Calculations on SmRu2 (Fd-3m, no. 227) with r2SCAN yield an electronic DOS at the Fermi energy of 0.88 per eV per atom.

With r2SCAN, we obtain for Sc2Mg2InGa (P-6m2) a principal EFG component V_zz at the Sc site of -3.51 ×10²¹ V/m², an EFG asymmetry parameter η at the Sc site of 0.00, an absolute value of the nuclear quadrupole coupling constant of scandium of 18.7 MHz, a maximum scandium nuclear quadrupole resonance (NQR) frequency of 4.01 MHz, a principal EFG component V_zz at the In site of 6.75 ×10²¹ V/m² and an EFG asymmetry parameter η at the In site of 0.00.